Simulation summary

Formula & Space group & Case & Theory & Remark & Result \\
\hline
(110) Co$_{2}$PtNi$_{2}$Al$_{5}$ surface & P4/mmm, no. 123 & 6.0 Å thick layer & vdW-DF2 & doubtful: it includes the strain energy of another functional's geometry & E$_{surf}$ 1.2 J m-2 \\
Ca$_{2}$Rh$_{3}$Al & R-3m, no. 166 & neutral point defect Va$_{\mathrm{Al}}$, supercell size: 24 atoms, reference: pure elements & HSE06 hybrid DFT & doubtful: it includes the strain energy of another functional's geometry & E$_{f}$ 3.4 eV \\
spinel CdAl$_{2}$O$_{4}$ & Fd-3m, no. 227 & - & LDA+U & - & calculated band gap E$_{g}$ 2.8 eV \\
MnAlSi & P4/nmm & - & r2SCAN meta-GGA & - & N(E) within ~0.4 eV of E$_{F}$ 0.317 states/eV per atom; spin polarization near the Fermi level 18.10 %; max. atomic spin moment m$_{s}$ 2.257 Bohr magnetons \\
HfTa$_{5}$Mn$_{6}$ & Cmmm, no. 65 & - & PET-OMat-S (machine-learned potential) & - & volume 15 A^3/atom \\
(11-20) LiLuTe$_{2}$ surface & R-3m, no. 166 & 10.5 Å thick layer & HISS+SOC & - & calculated band gap E$_{g}$ 1.9 eV \\
(110) RuNi$_{4}$Al$_{5}$ surface & P4/mmm, no. 123 & 8.2 Å thick layer & HSE06 hybrid DFT & doubtful: it includes the strain energy of another functional's geometry & E$_{surf}$ 1.9 J m-2 \\
cubic RbMgCl$_{3}$ & - & point defect Sb$_{\mathrm{Mg}}$, sublattice concentration 1/7 & r2SCAN meta-GGA & - & ΔE$_{sub}$ 6.2 eV \\
GaAl$_{2}$PSb$_{2}$ & P3m1, no. 156 & - & AM05 & - & calculated largest energy gap near the Fermi level 0.234 eV; calculated energy gap between occupied and unoccupied states 0.234 eV \\
Pd$_{7}$CuAs$_{2}$ & I4/mmm, no. 139 & - & HSE06 hybrid DFT & - & N(E) within ~0.2 eV of E$_{F}$ 0.349 states/eV per atom \\
L12 TaCo3 & Pm-3m & (311) surface, 5.4 Å film & GGA-PBEsol & - & electron work function 4.4 eV \\
(001) EuGa surface & C2/m, no. 12 & 15.7 Å thick layer & HISS & - & N(E) within ~0.2 eV of E$_{F}$ 0.468 states/eV per atom; spin polarization near the Fermi level -2.25 %; max. atomic spin moment m$_{s}$ 7.046 Bohr magnetons \\